First-principles data

Compound  Symmetry  System  Method  Remark  Result
V3GeC  Cmcm  (010) surface, ending in Ge over 2 V  r2SCAN  -  outward displacement of the outermost Ge atoms relative to the slab centre -0.02 Å
In₂P₄SnZn  I-42m  In on the Zn site (InZn), defect formation energy minimized over growth conditions  r2SCAN with HSE06 band edges  -  E_form at the VBM (q = +1) -0.77 eV; E_form at the VBM (q = 0) 0.68 eV
erbium hydroxide  P6₃/m  (11-20) surface plane, top layer 2 H, then O and O, from the bulk band edges  r2SCAN  4f levels left out  IP 5.77 eV
argutite (germanium dioxide)  -  F–vacancy defect pair (FO–VGe)  HSE06  F_O–v_Ge can rearrange into a lower defect; shallow levels aren't counted  minimum stable defect charge q -3 e
GdCoSi2  Cmcm  (010) surface, ending in Si over Gd  r2SCAN  -  outward displacement of the outermost Si atoms relative to the slab centre -0.29 Å
Nb₃Te₀.₅Rh₀.₅  Pm-3n  random mixed crystal  r2SCAN  -  mean nearest-neighbour Nb–Te distance 2.94 Å; mean nearest-neighbour Nb–Rh distance 2.89 Å
indium phosphide  F-43m  vanadium diffusing interstitially, zinc-blende, +2 charge state, unpaired electrons: 3  HSE06  -  three-dimensional migration energy 0.95 eV
Ga₂GeN₄Zn  I-42m  N vacancy (VN)  HSE06  further charges may be stable  (3+/+) CTL above the VBM 0.26 eV; (3+/+) CTL below the CBM 2.73 eV; (+/0) CTL above the VBM 2.73 eV; (+/0) CTL below the CBM 0.26 eV
C₁₄H₁₃N₅O₅  P-1  S-on-O substitution (SO), chemical potentials from equilibrium with the compound's decomposition products, position 2i, (x, y, z) = (0.35, 0.43, 0.18)  r2SCAN+rVV10 with HSE06 band edges  Its formation energy is below zero at every Fermi level, so either the crystal takes up this defect in bulk, or a competing phase that would limit it isn't listed  E_form at the VBM (q = 0) -0.48 eV; E_form at the VBM (q = -1) 2.29 eV
Na2UO4  Pbam  neutral O vacancy, site 4h at 0.15 0.82 0.5, O-rich  r2SCAN  -  formation energy E_f 4.37 eV
Ru₃Si₂Y  P6/mmm  (0001) surface plane, top layer half a plane of YSi₂, then 3 Ru  r2SCAN  -  scalar surface stress ½ Tr f (positive if tensile) 1.8 N/m
Cd₃SSe₂  Cc  S on the Cd site (SCd), 4a (0.02, 0.42, 0.01)  r2SCAN+rVV10 with HSE06 band edges  -  ZPL energy for electron capture by the +1 charge state 1.28 eV; dFC (electron capture, initial charge state +1) 0.51 eV; average phonon energy for electron capture in charge state +1 26 meV; lower bound to the Huang-Rhys S factor for electron capture at a centre in charge state +1 19.3; classical electron capture barrier ΔEb (initial charge +1) 0.29 eV; emission maximum assuming radiative electron capture by a center of charge +1 0.77 eV